Simulation summary

Task: estimate the PBEsol ΔSCF on r²SCAN+rVV10 geometries result for a C atom (bonded to 3 H and N; the lower in binding energy of 2 such) of intact adsorbed 1,3-dimethylimidazol-2-ylidene on hydroxylated monoclinic ZrO2(-111), with 4.5 bridging OH per nm² (coverage 0.75 per nm²) (remark: its lab check passed, but had no case like this; a bond of the surface opens).
Answer: core-level C 1s binding energy (from the vacuum level of the adsorbate-free surface, calibrated to one measured line) 290.85 eV